[r²SCAN] Al (space group Fm-3m, no. 225), cleavage through a sheet of Ag on Al sites in the (111) plane, Ag coverage 3.63 atoms nm⁻² or 1 per 4 primitive 1×1 cells, no net cell charge, cleavage through a 2.30 Å interlayer gap (remark: not checked against measurements): W_sep(with Ag) − W_sep(pure) per Ag atom for rigid cleavage = -0.32 eV, peak tensile stress in unrelaxed cleavage = 12.2 GPa, peak traction change Δσ_max/σ_max,0 relative to the pure crystal = -10.0 %